harmonic transition-state theory on rev-vdW-DF2 run on reaction CH3CH2C(O)CHCCHCHCH* + O* → CH3CHC(O)CHCCHCHCH* + OH* on the Ru(0001) surface (remark: this method missed its lab check on barriers; the barrier may be too low, as DFT didn't follow the whole path) finished: log10(kf/s⁻¹) at 200 °C, per site at unit coverages = 2.0, log10(kf/s⁻¹) at 300 °C, per site at unit coverages = 3.8, log10(kf/s⁻¹) at 400 °C, per site at unit coverages = 5.2, log10 kb (s⁻¹ per site, unit coverages) at 300 °C = 5.2